compound  system  method  remark  adsorption energy for molecular (undissociated) adsorption, negative if favourable [eV]
amorphous HfO2 surface bearing 6.7 OH groups per nm²  tetrakis(dimethylamido)hafnium adsorbed on a full inhibitor layer of aniline (bound by aniline + OH* → C6H6N* + H2O; 4.2 per nm²), 1.19 nm² cell  rev-vdW-DF2//r2SCAN+rVV10  not checked against measurements; one patch of a glass that a learned potential made  -0.63